bare Ru(0001), surface Ru atom (bonded to 9 Ru, and to C and O of the adsorbate; 0.1 Å above the adsorbate-free surface's top heavy atom) beside intact adsorbed acetone, coverage 0.99 per nm² by r²SCAN+rVV10 => shortest Ru-Ru bond distance 2.61 Å, longest Ru–Ru bond length 2.78 Å, Ru–C bond length to the adsorbate 2.12 Å, Ru–O bond length to the adsorbate 2.13 Å